Simulation summary

* p(2×2)-reconstructed Si(100) slab (initially adsorbate-free, tilted dimers) with F added at a surface density of 6.8 nm⁻², recoil ejection of F from the surface, outermost F coordinated to 1 Si of the surface, kicked straight out along the normal, lateral cell area 1.18 nm², 0 K: r2SCAN (remark: this method missed its lab check on differences between elements' cohesive energies) vertical dissociation energy for removing a neutral fluorine atom at fixed geometry 5.72 eV